{"formula": "gas-phase reaction SnMe3(GeH3) → SnMe3 + GeH3", "xc": "a collision-limit estimate on PBE0-D3(BJ)", "remark": "not checked against measurements", "log10 k∞ (s⁻¹), upper bound, 200 °C": -11.2, "log10 k∞ (s⁻¹), upper bound, 300 °C": -6.1, "log10 k∞ (s⁻¹), upper bound, 400 °C": -2.5}
{"formula": "one Fe atom on free-standing monolayer graphene with a single-hexagon pore of six missing atoms", "case": "where the adatom comes to rest", "xc": "r²SCAN+rVV10", "remark": "this method missed its lab check", "perpendicular distance from the mid-plane of the sheet [Å]": 0.00}
{"formula": "HfO2 on the Ga-terminated GaAs(001) surface", "case": "Hf atom (bonded to 6 O at 1.96 to 2.17 Å; 5.3 Å into the amorphous HfO2 from the interface) in a stack", "xc": "HSE06 ΔSCF", "remark": "atoms' shifts narrowly missed their lab check; one small model of the interface; the frozen core made Hf's shifts 21% too large in test molecules", "Hf 4f chemical shift from the average binding energy in the bulk-like region of the amorphous HfO2 [eV]": -0.44}
{"formula": "a-InGaZnO (In:Ga:Zn = 10:1:1)", "case": "In atom (neighbours O at 2.06, 2.07, 2.13, 2.16 and 2.26 Å; nearest metal Ga at 2.92 Å; 2.65 Å from the defect) at interstitial H (charge +1; as a hydroxyl; nearest metals In at 2.5 Å, In at 2.7 Å, Ga at 2.7 Å, In at 2.8 Å and In at 2.9 Å)", "xc": "r²SCAN", "remark": "such values missed their lab check, which had only other elements; a learned potential made the glass; includes a lasting rearrangement of the glass", "quadrupole coupling constant C_Q of ¹¹⁵In [MHz]": -287, "quadrupolar asymmetry": 0.86}